DFT results

Q: What does DFT-r2SCAN give for moganite (SiO2) (C2/c)?
A: The strongest Raman line is 221 cm-1, the strongest Raman line percent of area is 37, the strongest Raman line efficiency is 32 ×10⁻⁹ per cm per sr, the total Raman efficiency is 85 ×10⁻⁹ per cm per sr and the mean electronic permittivity is 2.38.
In experiments on SiO2 (amorphous), the electronic permittivity is 2.098 (extrapolated from visible refractive index, refractive index dispersion).